Calculated properties

| formula | case | method | remark | result |
|---|---|---|---|---|
| CH₃C(C)CHC(C)CH₃ on N-precovered Ru(0001) (3.9 N/nm²) | 1.02 nm² cell | rev-vdW-DF2 | the layer rearranges into a higher form than its reference, and a lower one may exist; the search may have missed a lower arrangement of the layer | net atoms-in-molecules (AIM) charge of the adsorbate -0.85 e; ΔΦ_ads -0.88 eV; highest harmonic wavenumber of the adsorbate 3028 cm⁻¹ |
| MoO(C6H6) adsorbed on Mo(110) | - | rev-vdW-DF2 | - | net atoms-in-molecules (AIM) charge of the adsorbate -1.90 e; work function change upon adsorption at one adsorbate per 1.12 nm² -0.90 eV; highest harmonic wavenumber of the adsorbate 3070 cm⁻¹ |
| acetylacetone (enol) adsorbed on α-cristobalite SiO2(101) with 2.4 OSiMe3 and 2.4 OH per nm² | coverage 0.61 per nm², intact | r2SCAN+rVV10 | distant slab atoms move, so it may depend on the cell's size; one of several forms of this termination; at best metastable, as a reacted form is lower in r2SCAN+rVV10 | net QTAIM charge of the adsorbate 0.03 e; vacuum level shift ΔE_vac due to adsorption -0.55 eV |
| N₂ adsorbed on the Rh(111) surface precovered with 4.0 × 10^14 NH/cm² | 1.01 nm² cell | rev-vdW-DF2 | - | net atoms-in-molecules (AIM) charge of the adsorbate -0.22 e; ΔΦ_ads 0.17 eV; highest harmonic wavenumber of the adsorbate 2134 cm⁻¹ |